{"compound": "AlPt2Ti3", "space_group": "#123", "method": "r²SCAN", "lowest optical phonon at the zone centre (negative if imaginary) [cm⁻¹]": 67.24}
{"compound": "CaInSiH", "space_group": "P3m1", "system": "on the lattice of CaInGeH", "method": "optB88-vdW", "lowest optical phonon at the zone centre (negative if imaginary) [cm⁻¹]": 114.3}
{"compound": "Au2MgZn", "space_group": "P4/mmm", "method": "GGA-PBEsol", "lowest optical phonon at the zone centre (negative if imaginary) [cm⁻¹]": 63.54}
{"compound": "NbAu4", "space_group": "I4/m", "method": "GGA-PBEsol", "lowest optical phonon at the zone centre (negative if imaginary) [cm⁻¹]": 82.41}
{"compound": "Fe2Co2PtNi", "space_group": "P4/mmm", "method": "GGA-PBEsol", "lowest optical phonon at the zone centre (negative if imaginary) [cm⁻¹]": 106.5}
{"compound": "Zn2Cd2Se3Te", "space_group": "#6", "method": "Stillinger-Weber (force field)", "lowest optical phonon at the zone centre (negative if imaginary) [cm⁻¹]": 70.62}
{"compound": "Hg3SSeTe", "space_group": "#8", "system": "cell parameters taken from Cd3SSeTe", "method": "SevenNet-0 (machine-learned potential)", "lowest optical phonon at the zone centre (negative if imaginary) [cm⁻¹]": 16.82}
{"compound": "AlPd2Y", "space_group": "#194", "system": "under +1.12% shear between [11-20] and [1-100]", "method": "GGA-PBEsol", "lowest optical phonon at the zone centre (negative if imaginary) [cm⁻¹]": 75.74}
{"compound": "Ga2MgGeN4", "space_group": "#121", "system": "-0.5% strain applied along the [001] axis", "method": "r²SCAN", "lowest optical phonon at the zone centre (negative if imaginary) [cm⁻¹]": 208.2}
{"compound": "NbS2", "space_group": "R-3m", "system": "-1% biaxial strain in the (0001) plane", "method": "rVV10", "lowest optical phonon at the zone centre (negative if imaginary) [cm⁻¹]": 207.7}
{"compound": "Pb4Mg3S7", "space_group": "#166", "system": "+0.75% strain applied along the [0001] axis", "method": "r²SCAN", "lowest optical phonon at the zone centre (negative if imaginary) [cm⁻¹]": 30.19}
{"compound": "Ni2Ga2Sn", "space_group": "P-3m1", "system": "-3% biaxial strain in the (0001) plane", "method": "HSE", "lowest optical phonon at the zone centre (negative if imaginary) [cm⁻¹]": 124.4}
{"compound": "Hf5TiS6", "space_group": "P-62m", "method": "GGA-PBEsol", "lowest optical phonon at the zone centre (negative if imaginary) [cm⁻¹]": 131.5}
{"compound": "AlRh2Ta", "space_group": "#225", "method": "MACE-MPA-0 (machine-learned potential)", "lowest optical phonon at the zone centre (negative if imaginary) [cm⁻¹]": 125.4}
{"compound": "Hg2Cd2MgSe5", "space_group": "#119", "system": "-3.6% strain applied along the [110] axis", "method": "HSE", "lowest optical phonon at the zone centre (negative if imaginary) [cm⁻¹]": 21.56}
{"compound": "CsNa2RhCl6", "space_group": "R-3", "system": "at 6 GPa", "method": "HSE", "lowest optical phonon at the zone centre (negative if imaginary) [cm⁻¹]": 58.57}
{"compound": "TaKF6", "space_group": "#225", "method": "r²SCAN", "remark": "doubtful: two programs disagree under PBEsol", "lowest optical phonon at the zone centre (negative if imaginary) [cm⁻¹]": 14.80}
{"compound": "FeLiBr4", "space_group": "#82", "system": "cell parameters taken from LiFeCl4", "method": "GGA-PBEsol", "lowest optical phonon at the zone centre (negative if imaginary) [cm⁻¹]": 46.42}
{"compound": "CoInSi", "space_group": "P21/m", "method": "HSE", "lowest optical phonon at the zone centre (negative if imaginary) [cm⁻¹]": 107.0}
{"compound": "Be3CdS3Se", "space_group": "R3m", "method": "r²SCAN", "lowest optical phonon at the zone centre (negative if imaginary) [cm⁻¹]": 48.11, "lattice thermal conductivity across the c axis at 300 K [W/(m K)]": 12.94}
{"compound": "Bi2SrO6", "space_group": "#162", "system": "(10-10) biaxial strain, ε = +4.5%", "method": "r²SCAN", "lowest optical phonon at the zone centre (negative if imaginary) [cm⁻¹]": 77.26}
{"compound": "Au2Ta3", "space_group": "#139", "method": "WC", "lowest optical phonon at the zone centre (negative if imaginary) [cm⁻¹]": 94.48}
{"compound": "SrGeNb2O8", "space_group": "#12", "system": "(001) biaxial strain, ε = -3%", "method": "r²SCAN", "lowest optical phonon at the zone centre (negative if imaginary) [cm⁻¹]": 35.57}
{"compound": "α-Ti3Au", "method": "MACE-MPA-0 (machine-learned potential)", "lowest optical phonon at the zone centre (negative if imaginary) [cm⁻¹]": 98.82}
{"compound": "fluorite-type PtAl2", "space_group": "Fm-3m", "system": "+3.38% shear strain between [001] and [110]", "method": "vdW-DF-cx", "lowest optical phonon at the zone centre (negative if imaginary) [cm⁻¹]": 232.8}
{"compound": "AlAuTa2", "space_group": "#35", "method": "GGA-PBEsol", "lowest optical phonon at the zone centre (negative if imaginary) [cm⁻¹]": 53.80, "electron-phonon coupling constant λ": 0.473, "electrons' mean free path at 300 K [nm]": 5.856}
{"compound": "Au2TiCaGe", "space_group": "#119", "method": "HSE", "lowest optical phonon at the zone centre (negative if imaginary) [cm⁻¹]": 62.19}
{"compound": "TlLi3", "space_group": "#225", "system": "+1% biaxial strain in (111), no Poisson relaxation", "method": "PET-OMAD-S (machine-learned potential)", "lowest optical phonon at the zone centre (negative if imaginary) [cm⁻¹]": 177.4}
{"compound": "ReRbCl6", "space_group": "#148", "system": "cell parameters taken from CsReCl6", "method": "r²SCAN", "lowest optical phonon at the zone centre (negative if imaginary) [cm⁻¹]": 36.13}
{"compound": "CsSrH2F", "space_group": "P4/mmm", "method": "r²SCAN+D3(BJ)", "lowest optical phonon at the zone centre (negative if imaginary) [cm⁻¹]": 48.21, "mean electronic relative permittivity": 2.763, "long-wavelength refractive index (mean over directions)": 1.662, "birefringence (extraordinary less ordinary index)": -0.010}
{"compound": "Pb5SnS6", "space_group": "#162", "method": "GGA-PBEsol", "lowest optical phonon at the zone centre (negative if imaginary) [cm⁻¹]": -78.19}
{"compound": "PbCdSe2", "space_group": "#26", "method": "PET-OMAD-S (machine-learned potential)", "lowest optical phonon at the zone centre (negative if imaginary) [cm⁻¹]": 14.24}